{"compound": "polar Pca2₁ phase of ZrO₂ with 6.25 cat.% Mg and compensating vacancies on 3.12% of O sites", "system": "stress-free, one quasi-random Zr30Mg2O62 cell", "method": "GGA-PBEsol", "remark": "linear only in small fields", "mean static permittivity (at fixed strain)": 28.2, "static permittivity along the long axis a (at fixed strain)": 21.7, "static permittivity along b (at fixed strain)": 27.9, "static permittivity along the polar axis c (at fixed strain)": 35.0}
{"compound": "P42/nmc tetragonal HfO₂, Ni on 6.25% of cation sites, compensating O vacancies on 3.12% of O sites", "system": "stress-free, one quasi-random Hf30Ni2O62 cell", "method": "GGA-PBEsol", "remark": "the same calculation in r2SCAN+rVV10 missed its lab check; the tetragonal cell is distorted, and is tetragonal only on average; functionals disagree widely", "mean static permittivity (at fixed strain)": 35.4, "lowest principal static permittivity (at fixed strain)": 20.1, "middle principal static permittivity (at fixed strain)": 32.3, "highest principal static permittivity (at fixed strain)": 53.9}
{"compound": "tetragonal (P42/nmc) Hf₀.₅Zr₀.₅O₂ doped with 6.25 at.% Ge (cation basis)", "system": "clamped to the polar phase's (111) plane at 0% biaxial strain, in its own lowest orientation, one quasi-random Hf15Zr15Ge2O64 cell", "method": "r2SCAN+rVV10", "remark": "this method missed its lab check", "mean static permittivity (at fixed strain)": 50.0, "static permittivity normal to the film (at fixed strain, with its fourfold axis at about 55° to the film's normal)": 49.3, "lowest principal static permittivity (at fixed strain)": 18.6, "middle principal static permittivity (at fixed strain)": 61.5, "highest principal static permittivity (at fixed strain)": 69.9}
{"compound": "Pca2₁ HfO₂ with 12.5% Ce on the cation sites", "system": "(111) film at +2% biaxial strain, one quasi-random Hf28Ce4O64 cell", "method": "r²SCAN", "remark": "not checked against measurements", "mean static permittivity (at fixed strain)": 27.4, "static permittivity normal to the film (at fixed strain)": 25.1, "mean optical permittivity": 4.99, "static permittivity along the long axis a (at fixed strain)": 22.6, "static permittivity along b (at fixed strain)": 29.5, "static permittivity along the polar axis c (at fixed strain)": 30.0}